First-principles data

When the etch step (*Si)Si(OH)3 + H2O2(g) → *Si(OH) + Si(OH)4(g) (H2O2 breaking the last Si-Si back bond; once the site has reacted with 2 H2O) on Si(110), with one H on each top Si atom (1.25 nm² cell) is calculated with transition-state theory on rev-vdW-DF2//r²SCAN+rVV10 (remark: r2SCAN+rVV10 missed its lab check on barriers; a lower path may exist), the log10 of the reaction rate per free site in s⁻¹ from the gas phase at 1 Torr and 25 °C is -8.4, the log10 of the reaction rate per free site in s⁻¹ from the gas phase at 1 Torr and 250 °C is -4.4, the log10 of the reaction rate per free site in s⁻¹ from the gas phase at 1 Torr and 600 °C is -2.2, the log10(k/s⁻¹) for barrier crossing from the adsorbed state at 25 °C is -5.4, the log10(k/s⁻¹) for barrier crossing from the adsorbed state at 250 °C is 1.8 and the log10(k/s⁻¹) for barrier crossing from the adsorbed state at 600 °C is 5.7.
We ran HSE on technetium at the germanium position (Tc_Ge) in rutile GeO2 (charge +1, spin 1, about C2h symmetry, nucleus: Tc with 6 O at 1.91 to 1.94 Å, part of the defect and with the most spin) (remark: transition-metal guests' couplings missed their lab check; the ground state is unsure; the orbital term is left out, and may be large) and found that its isotropic hyperfine coupling constant a_iso of ⁹⁹Tc is -292 MHz and its ⁹⁹Tc dipolar hyperfine constant b (A∥ = a + 2b) is 59.7 MHz.
When the band of the antisymmetric C-H stretch of CH3 bonded to C (4 modes per cell) at the reacting site after the step O-SiMe3* + SiH2(NEt2)2 → O-SiH2(NEt2)* + SiMe3(NEt2) (earlier: SiMe3(NMe2) binds at O-H and loses NMe2 as HNMe2) on SiO2(101) (α-cristobalite, 4.9 single silanols/nm²) (1.6 nm² surface cell) is calculated with GGA-PBEsol (remark: the product may have lower forms), the ⟨d⟩ of the stretching bonds is 1.103 angstrom.
When gaseous mmp (name: 1-methoxy-2-methyl-2-propoxyl radical) is calculated with binary-encounter-Bethe (BEB) theory on G0W0 levels//ωB97X-D3(BJ) (remark: not checked against measurements), the electron-impact ionisation rate coefficient for Maxwellian electrons at kT = 2 eV is 2.5e-16 m³/s, the electron-impact ionisation rate coefficient for Maxwellian electrons at kT = 3 eV is 2.4e-15 m³/s, the electron-impact ionisation rate coefficient for Maxwellian electrons at kT = 5 eV is 1.8e-14 m³/s and the electron-impact ionisation rate coefficient for Maxwellian electrons at kT = 10 eV is 1.1e-13 m³/s.
When an O atom (bonded to 1 Ga and 2 Zn; 3.75 Å from the defect) at an O vacancy (charge +2; the missing O was bonded to 1 In and 1 Ga; nearest metals In at 2.3 Å, Zn at 2.9 Å, Ga at 3.1 Å, In at 3.2 Å and In at 3.3 Å) in melt-quenched amorphous InGaZnO4 (quench rate 3 K/ps) is calculated with r²SCAN (remark: not checked against measurements; a learned potential made the glass; includes a lasting rearrangement of the glass; without the cell's charged background, about 0.2 eV higher per unit of positive charge; with the core hole its sign may differ), the O 1s binding energy shift without final-state effects, relative to the O average in the defect-free film is 0.20 eV and the ΔEB(O 1s, initial state) with respect to the same site in the defect-free cell is 0.06 eV.
When gaseous Ga(allyl)Me2 (name: (allyl)dimethylgallium) is calculated with binary-encounter-Bethe (BEB) theory on G0W0 levels//ωB97X-D3(BJ) (remark: not checked against measurements), the 70 eV total electron ionisation (EI) cross-section is 18.0 Å², the 100 eV total electron ionisation (EI) cross-section is 17.5 Å², the 200 eV total electron ionisation (EI) cross-section is 13.9 Å², the 500 eV total electron ionisation (EI) cross-section is 8.33 Å² and the 1000 eV total electron ionisation (EI) cross-section is 5.14 Å².
We ran r²SCAN+rVV10 on the reaction La-O + HCl → La-Cl + H-O of one molecule with one La-O bond in La2Hf2O7 in the amorphous state (site-averaged over 2 representative bonds) (remark: this method missed its lab check on reaction energies; a learned potential made the glass; the search is unsure in glasses with a metal; at some sites the attacked bond doesn't fully break; at some sites it includes a lasting rearrangement of the glass) and found that its overall reaction energy from the free gas molecule and guest-free glass to the product (negative if downhill) is -0.70 eV.
We ran HSE06-D3(BJ)//r²SCAN+rVV10 on the reaction Co* + 2 Cl* + H2O(g) → Co vacancy + CoCl(OH)(g) + HCl(g) at a top Co atom (originally bonded to 5 Cl) on CoCl2 (10-14) (1.49 nm² supercell) (remark: r2SCAN+rVV10 missed its lab check on which materials etch) and found that its energy of the overall reaction per atom removed is 3.90 eV.
We ran RPBE on rescaled r²SCAN geometries on a suspended (100)-oriented film, 1.79 nm in thickness, of TaC [No. 225] (number of atomic layers N = 8) (remark: this method missed its lab check on elements' work functions) and found that its electron work function is 3.49 eV.
When Ga-P bond breaking by H3PO4(aq) in GaP modeled as a Ga(OH)2(H2O)-PH2 cluster (2 extra explicit H2O, [etchant] = 1 M, incoming ligand coordinates to the metal first) is calculated with PBE0-D3(BJ)/SMD//B3LYP-D4 (remark: this method missed its lab check; includes the metal's uptake of water; the metal may hold too few waters), the ΔG of the reactant complex vs. separated reactants (25 °C) is -35.5 kJ/mol, the ΔG‡(TS1) vs. separated reactants (Ga–O formation, 25 °C) is 2.3 kJ/mol, the relative free energy ΔG of IM1 at 25 °C (bond still intact, new ligand other than water at the metal centre, separated reactants taken as zero) is -52.5 kJ/mol, the free energy of the second transition state (2 hydrogen transfers) with respect to the isolated reactants at 25 °C is 1.2 kJ/mol, the relative Gibbs energy ΔG of INT2 (bond uncleaved, incoming non-water group bound to the metal, 25 °C, separated reactants as zero) is -21.2 kJ/mol and the Gibbs free energy change from the separated reactants to the product complex at 25 °C is -29.2 kJ/mol.
We ran r²SCAN on an O atom (bonded to 2 Ga and 1 Zn; 2.85 Å from the defect) at an O vacancy holding one H (charge -1; as H on metal; the missing O was bonded to 1 In and 2 Ga; nearest metals In at 1.7 Å, Ga at 1.9 Å, Ga at 1.9 Å, Ga at 3.2 Å and Ga at 3.6 Å) in amorphous In-Ga-Zn oxide (In:Ga:Zn = 1:4:1) (remark: not checked against measurements; a learned potential made the glass; metals trap two of the electrons, and in HSE06 such forms are almost never as stable as charge +1; without the cell's charged background, about 0.2 eV higher per unit of positive charge; with the core hole its sign may differ) and found that its O 1s binding energy shift without final-state effects, relative to the O average in the defect-free film is -0.58 eV and its ΔEB(O 1s, initial state) with respect to the same site in the defect-free cell is 0.02 eV.
We ran r²SCAN+rVV10 on yttrium-doped ZrO2 in the polar Pca2_1 phase, Y on 12.5% of cation sites with compensating V_O on 3.12% of O sites ((001) film, 0% biaxial strain, one Zr28Y4O62 SQS) (remark: not checked against measurements; a more distorted form of the stress-free polar phase is lower) and found that its a lattice parameter is 5.283 angstrom, its b is 5.101 angstrom and its unit-cell edge c is 5.154 angstrom.
When gaseous BH(NHMe)2 (name: bis(methylamino)borane) is calculated with binary-encounter-Bethe (BEB) theory on G0W0 levels//ωB97X-D3(BJ) (remark: not checked against measurements), the electron-impact ionisation rate coefficient for Maxwellian electrons at kT = 2 eV is 3.7e-16 m³/s, the electron-impact ionisation rate coefficient for Maxwellian electrons at kT = 3 eV is 2.8e-15 m³/s, the electron-impact ionisation rate coefficient for Maxwellian electrons at kT = 5 eV is 1.8e-14 m³/s and the electron-impact ionisation rate coefficient for Maxwellian electrons at kT = 10 eV is 9.2e-14 m³/s.
When gaseous BH(OEt) (name: ethoxohydridoboron) is calculated with binary-encounter-Bethe (BEB) theory on Hartree-Fock orbitals with an ωB97M-V threshold (remark: this method missed its lab check), the maximum total ionisation cross section by electron impact is 8.86 Å².
When the gas-phase reaction HfI4 + Si(OH)(CH3)(OSiH3)2 → Hf(OSi(CH3)(OSiH3)2)I3 + HI (second reactant: a molecular model of a silanol beside a methyl; surface modeled: a low-k organosilicate) is calculated with transition-state theory with Eckart tunneling on ωB97M-V//ωB97X-D3(BJ) (remark: not checked against measurements; another of the model's groups binds in the highest saddle, which may lie too low; overstated, as the saddle lies below the reactants), the common logarithm of the limiting high-pressure reaction probability per collision at 100 °C is -4.4, the common logarithm of the limiting high-pressure reaction probability per collision at 200 °C is -5.1, the common logarithm of the limiting high-pressure reaction probability per collision at 300 °C is -5.5 and the common logarithm of the limiting high-pressure reaction probability per collision at 400 °C is -5.7.
We ran r²SCAN on interstitial gold (Au_i) in C-type La2O3 and found that its QTAIM charge of the Au atom with the defect in the +3 charge state is 0.95 e and its QTAIM charge of the Au atom with the defect in the +1 charge state is 0.22 e.